HSE run on cubic Laves phase NbCr2, -1.6% [001] uniaxial strain finished: theoretical band-gap energy = 0.0 eV
AM05 run on MgAu2Al [Fm-3m] finished: mean atomic volume = 17 Å³ per atom
HSE run on Sr2LaTaO6 [R-3] finished: mean atomic volume = 15 Å³ per atom
PET-OMAD-S (machine-learned potential) run on Sc2RuCo [P4/mmm] finished: compression modulus = 131 GPa
GGA-PBEsol run on BiSbV2O8 [P2] finished: electron effective mass = 1.20 mₑ
WC run on BaMgCu [P4/nmm] (remark: doubtful: it relaxed to a cell whose proportions differ from the given one's by over 8%) finished: mean density of states in a window of roughly ±0.2 eV centred on EF = 0.774 states/eV per atom
HSE run on Al6P5As [C222] finished: theoretical band-gap energy = 2.2 eV
r²SCAN run on Ge2SnS2Te [P3m1] finished: theoretical band-gap energy = 0.4 eV
DD-RSH-CAM+SOC run on Li2CaI4 [C2/m] finished: theoretical band-gap energy = 6.1 eV
GGA-PBEsol run on Mg3GeC2N6 [C2/m] finished: compression modulus = 83 GPa
GGA-PBEsol run on La5Al [Cmmm] finished: lowest zone-center optical phonon frequency (negative if imaginary) = 36.04 cm-1
GGA-PBEsol run on Co8N [Fm-3m], sheared by +3% between the [001] and [110] axes finished: magnetic moment = 1.2 μB/atom